formula & symmetry & theory & result \\
\hline
V$_{3}$(P$_{2}$O$_{7}$)$_{2}$ & P$\bar{1}$, no. 2 & r²SCAN+U+rVV10 & first-neighbor distance r(P–O) 1.46 Å; first-neighbor distance r(V–O) 1.85 Å \\
JDF-L1 (Na$_{2}$TiSi$_{4}$O$_{11}$·2H$_{2}$O) & - & r2SCAN meta-GGA & first-neighbor distance r(H–O) 0.98 Å; first-neighbor distance r(Si–O) 1.59 Å; first-neighbor distance r(Ti–O) 1.72 Å; first-neighbor distance r(Na–O) 2.37 Å \\
Sr2Pd2Ga3 & C2/m & r2SCAN meta-GGA & first-neighbor distance r(Pd–Ga) 2.55 Å; first-neighbor distance r(Sr–Pd) 3.09 Å \\
LaCo$_{2}$GeN & Cmcm, no. 63 & r2SCAN meta-GGA & first-neighbor distance r(Co–N) 1.83 Å; first-neighbor distance r(Co–Ge) 2.45 Å; first-neighbor distance r(La–N) 2.65 Å \\
CaZnIn3 & I4mm & r2SCAN meta-GGA & first-neighbor distance r(Zn–In) 2.57 Å; first-neighbor distance r(Ca–Zn) 3.43 Å \\
LaYAg$_{2}$ & P4/mmm, no. 123 & r2SCAN meta-GGA & first-neighbor distance r(Y–Ag) 3.10 Å; first-neighbor distance r(La–Ag) 3.35 Å \\
lutetium tantalate (LuTaO$_{4}$) & P2$_{1}$/c, no. 14 & r2SCAN meta-GGA & first-neighbor distance r(Ta–O) 1.90 Å; first-neighbor distance r(Lu–O) 2.17 Å \\
AgMnAuO4 & Imma & r²SCAN+U & first-neighbor distance r(Mn–O) 1.88 Å; first-neighbor distance r(Au–O) 2.05 Å; first-neighbor distance r(Ag–O) 2.19 Å \\